Simulation summary

Task: estimate the HSE06 hybrid DFT result for MgGeAs2 (110) [I-42d]/AlGaAs2 (100) [P-4m2] [zincblende (110)] (remark: not checked against measurements).
Answer: VBO (MgGeAs2 relative to AlGaAs2) -0.05 eV and CBO (MgGeAs2 relative to AlGaAs2) -0.29 eV

Q: What does r2SCAN meta-GGA give for a largely disordered V3La electrode on a-ZrO2, interfacial oxygen 2 nm⁻² (remark: a learned potential made the glass; this method failed its lab check)?
A: The eWF is 3.309 eV.

Q: What does r2SCAN+rVV10 with HSE06 band edges give for Sc2O2S (0001) [P6_3/mmc]/GaF3 (0001) [R-3c]?
A: The VBO (Sc2O2S relative to GaF3) is 5.55 eV and the CBO (Sc2O2S relative to GaF3) is 1.04 eV.

Q: What does r2SCAN+rVV10 give for P4/mmm TiAl(101) on Pnma ScAlO3(100) (remark: this method failed a lab check: work of separation)?
A: The interface separation energy is 1.96 J/m².

Q: What does r2SCAN with hybrid band edges give for a-In0.7Lu0.3O0.91N0.39 in contact with GaN (remark: a learned potential made the glass; this method failed a lab check: barrier for electrons)?
A: The electron tunneling barrier is -1.301 eV.

Q: What does r2SCAN+rVV10 with HSE06 band edges give for MoTeS/HfSe2 bilayer (remark: this method failed a lab check: barrier for holes)?
A: The VBO (HfSe2 relative to MoTeS) is 0.341 eV.

Q: What does r2SCAN+rVV10 with HSE06 band edges give for ZnP2 (001) [P4_32_12]/ZnO2H2 (101) [P2_12_12_1]?
A: The VBO (ZnP2 relative to ZnO2H2) is 2.75 eV and the CBO (ZnP2 relative to ZnO2H2) is -0.05 eV.

Task: estimate the r2SCAN+rVV10 with HSE06 band edges result for GeSb2Te4 (0001) [R-3m]/InN (0001)A [P6_3mc].
Answer: VBO (GeSb2Te4 relative to InN) 1.54 eV